{"compound": "a-SiO2 on a-InGaZnO4", "system": "In atom (bonded to 5 O at 2.03 to 2.27 Å; 4.1 Å into the amorphous InGaZnO4 from the interface) in a stack", "method": "HSE06 ΔSCF", "remark": "atoms' shifts narrowly missed their lab check; one small model of the interface", "ΔBE(In 3d) vs. the amorphous InGaZnO4 interior mean [eV]": 0.14}